MoAgSbS(10-16) surface (#186) by r2SCAN+rVV10 (remark: may be polar) => surface energy σ 1.07 J m-2
LiMg2Cr8GaC4(001) surface (#40) by r2SCAN => surface energy σ 1.41 J m-2
ZnAl2SnO6 (Pc) by r2SCAN+rVV10 => calculated electronic band gap 3.08 eV
Al2S3 (#186), spin polarization neglected by r2SCAN+rVV10 => calculated E_g^dir 2.91 eV; vs experiment: Al2S3 (P61): band gap = 4.1 eV